Calculated properties

The point defect C_O in bixbyite In2O3 (space group Ia-3) (charge +4, C relaxed off the site, like an interstitial beside a vacancy) was studied in DFT-r2SCAN (remark: rough, as an atom is too loosely held to be harmonic), where its C–In stretching force constant for the 5th nearest In among the neighbors of C and of its initial site equals 0.2 eV/Å².